Hg2SeTe [I-42d] was studied in GGA-PBEsol, where its lowest optical phonon at the zone centre (negative if imaginary) equals 18.99 cm⁻¹.
Within GGA-PBEsol, MgGa2TiO6 [R3] (on the lattice of MgAl2TiO6) is found to have a lowest optical phonon at the zone centre (negative if imaginary) of 177.5 cm⁻¹.
AlB2-type ScB2 [P6/mmm] (+0.8% biaxial strain in the (0001) plane) was studied in r²SCAN, where its lowest optical phonon at the zone centre (negative if imaginary) equals 412.5 cm⁻¹.
GaInN2 [R-3m, no. 166] was studied in GGA-PBEsol, where its lowest optical phonon at the zone centre (negative if imaginary) equals 128.8 cm⁻¹, its mean lattice thermal conductivity at 300 K equals 4.959 W/(m K), its lattice thermal conductivity across the c axis at 300 K equals 4.745 W/(m K), its lattice thermal conductivity along the c axis at 300 K equals 5.388 W/(m K) and its mean lattice thermal conductivity at 300 K with a single isotope of each element equals 4.967 W/(m K).
Ti5Mo [P-1] was studied in EAM (force field), where its lowest optical phonon at the zone centre (negative if imaginary) equals 56.50 cm⁻¹.
PtPdCd2Ca [Cmcm, no. 63] was studied in r²SCAN, where its lowest optical phonon at the zone centre (negative if imaginary) equals 30.78 cm⁻¹.
AlTlHgSeTe3 [P1, no. 1] was studied in r²SCAN, where its lowest optical phonon at the zone centre (negative if imaginary) equals 34.41 cm⁻¹.
Within PET-MAD-S 1.6 (machine-learned potential), ZrSc2Zn [P4/mmm, no. 123] is found to have a lowest optical phonon at the zone centre (negative if imaginary) of 115.2 cm⁻¹.
Within r²SCAN, lanthanum aluminum germanide [I41md, no. 109] (lattice parameters set to LaNiGe values) is found to have a lowest optical phonon at the zone centre (negative if imaginary) of 96.49 cm⁻¹.
RbAgF2 [R-3m] was studied in GGA-PBEsol, where its lowest optical phonon at the zone centre (negative if imaginary) equals 74.35 cm⁻¹, its mean electronic relative permittivity equals 2.396, its long-wavelength refractive index (mean over directions) equals 1.548 and its birefringence (extraordinary less ordinary index) equals -0.022.
Within GGA-PBEsol, SiGeO4 [I41md] is found to have a lowest optical phonon at the zone centre (negative if imaginary) of 183.0 cm⁻¹, a mean lattice thermal conductivity at 300 K of 30.16 W/(m K), a lattice thermal conductivity across the c axis at 300 K of 26.39 W/(m K), a lattice thermal conductivity along the c axis at 300 K of 37.70 W/(m K) and a mean lattice thermal conductivity at 300 K with a single isotope of each element of 31.28 W/(m K).
Within GGA-PBEsol, Ta3V2 [R-3m, no. 166] is found to have a lowest optical phonon at the zone centre (negative if imaginary) of 117.0 cm⁻¹, a resistivity from phonons at 300 K (in the basal plane) of 29.95 μΩ cm, a resistivity from phonons at 300 K (along c) of 25.39 μΩ cm, an electron-phonon coupling constant λ of 0.981 and an electrons' mean free path at 300 K of 2.252 nm.